Calculated properties

Si(100)-(2×1), with one OH and one H on each dimer, and every OH on the same side of the row, B atom (bonded to 3 C, and to O of the surface) of intact adsorbed BMe3, coverage 0.85 per nm²
functional: HSE06 ΔSCF on r2SCAN+rVV10 geometries
remark: not checked against measurements; the surface is metastable, as it has a lower form
core-level B 1s binding-energy shift (relative to B bonded to 3 C in gaseous BMe3): -2.46 eV

bare Cu(111), B atom (in BCl2; bonded to 2 Cl, and to 3 Cu of the surface) of the adsorbed product of the step BCl3 → BCl2* + Cl*, coverage 1.14 per nm²
functional: PBEsol ΔSCF on r2SCAN+rVV10 geometries
remark: not checked against measurements; the product may have lower forms
core-level B 1s binding-energy shift (relative to B bonded to 3 Cl in gaseous BCl3, after adding the adsorbate-free surface's work function): -4.46 eV

hydroxylated α-Al2O3(0001) (5.1 terminal OH/nm², 5.1 bridging OH/nm²), B atom (in BCl2; bonded to 2 Cl, and to 2 O of the surface) of reacted BCl3 (split into BCl2 (on O) and Cl (on Al)), adsorbed at an areal density of 0.73/nm²
functional: r2SCAN ΔSCF on r2SCAN+rVV10 geometries
remark: not checked against measurements; other products may be lower
core-level B 1s binding-energy shift (relative to B bonded to 3 Cl in gaseous BCl3): -1.14 eV
initial-state part of the B 1s shift (relative to B bonded to 3 Cl in gaseous BCl3): -0.38 eV
final-state (screening) part of the B 1s shift (relative to B bonded to 3 Cl in gaseous BCl3): -0.76 eV

trimethylsilylated α-cristobalite SiO2(101) (2.4 OSiMe3/nm², 2.4 OH/nm²), B atom (bonded to 3 H, and to O of the surface) of intact adsorbed BH3, adsorbed at an areal density of 0.61/nm²
functional: HSE06 ΔSCF on r2SCAN+rVV10 geometries
remark: not checked against measurements; one of several forms of this termination; at best metastable, as a reacted form is lower
core-level B 1s binding-energy shift (relative to B bonded to 3 H in gaseous BH3): -3.82 eV

fluorinated monoclinic HfO2(001), with 7.6 bridging F per nm², B atom (bonded to 4 H and B; 1.8 Å above the adsorbate-free surface's top heavy atom) of intact adsorbed B2H6, coverage 0.95 per nm²
functional: PBEsol ΔSCF on r2SCAN+rVV10 geometries
remark: not checked against measurements; one of several forms of this termination; the surface is metastable, as it has a lower form; at best metastable, as a reacted form is lower
core-level B 1s binding-energy shift (relative to B bonded to 4 H and B in gaseous B2H6): -0.47 eV

4H-silicon carbide, pair made of B replacing Si and vanadium replacing Si, 4H polytype, charge 0, on the Si site with 4 C at 1.89 to 1.90 Å and the Si site with 4 C at 1.88 to 1.89 Å, atom: B with 4 C at 1.74 to 1.82 Å, part of the defect
functional: PBEsol ΔSCF on r2SCAN geometries
remark: such values missed their lab check, which had only other elements
core-level B 1s binding-energy shift (relative to B on Si's site at charge -1): 0.54 eV

zinc-blende GaAs (F-43m), As on Ga's site next to B on Ga's site, charge 0, atom: B with 4 As at 2.10 to 2.18 Å, part of the defect
functional: HSE06 ΔSCF on r2SCAN geometries
remark: such values missed their lab check, which had only other elements; one k-point can split like atoms by about 0.3 eV
core-level B 1s binding-energy shift (relative to B on Ga's site at charge 0): -0.28 eV

gaseous borazine, B atom (bonded to H and 2 N; one of 3 alike), single molecule in vacuum
functional: CCSD(T) with a fixed core hole on r2SCAN+rVV10 geometries
core-level B 1s binding-energy shift (relative to B bonded to 3 Cl in gaseous BCl3): -3.84 eV

wurtzite BeO (P63mc), B on Be's site next to F on O's site, charge 0, atom: B with 3 O at 1.45 to 1.62 Å and 2 Be at 1.88 to 1.97 Å, part of the defect
functional: r2SCAN ΔSCF
remark: such values missed their lab check, which had only other elements
core-level B 1s binding-energy shift (relative to B on Be's site at charge +1): -4.30 eV
initial-state part of the B 1s shift (relative to B on Be's site at charge +1): -3.76 eV
final-state (screening) part of the B 1s shift (relative to B on Be's site at charge +1): -0.54 eV

pristine W(110), B atom (in B2H5; bonded to 4 H and B) of the adsorbed product of the step B2H6 → H* + B2H5* (B2H6 dissociates at its B-H bond), adsorbed at an areal density of 0.88/nm²
functional: PBEsol ΔSCF on r2SCAN+rVV10 geometries
remark: not checked against measurements; the product may have lower forms
core-level B 1s binding-energy shift (relative to B bonded to 4 H and B in gaseous B2H6, after adding the adsorbate-free surface's work function): -3.51 eV

pristine Ir(111), B atom (bonded to 3 C, and to 3 Ir of the surface) of intact adsorbed BMe3, adsorbed at an areal density of 0.98/nm²
functional: RPBE ΔSCF on r2SCAN+rVV10 geometries
remark: not checked against measurements; at best metastable, as a reacted form is lower
core-level B 1s binding-energy shift (relative to B bonded to 3 C in gaseous BMe3, after adding the adsorbate-free surface's work function): -1.43 eV

zircon-type hafnium silicate, B-Y pair (B_Si–Y_Hf), charge 0, atom: B with 4 O at 1.38 to 1.54 Å, part of the defect
functional: r2SCAN ΔSCF
remark: such values missed their lab check, which had only other elements
core-level B 1s binding-energy shift (relative to B on Si's site at charge -1): 1.09 eV
initial-state part of the B 1s shift (relative to B on Si's site at charge -1): 0.90 eV
final-state (screening) part of the B 1s shift (relative to B on Si's site at charge -1): 0.19 eV

pristine Al(111), B atom (in BCl2; bonded to 2 Cl, and to 2 Al of the surface) of the adsorbed product of the step BCl3 → BCl2* + Cl*, adsorbed at an areal density of 0.91/nm²
functional: RPBE ΔSCF on r2SCAN+rVV10 geometries
remark: not checked against measurements; the product may have lower forms
core-level B 1s binding-energy shift (relative to B bonded to 3 Cl in gaseous BCl3, after adding the adsorbate-free surface's work function): -6.13 eV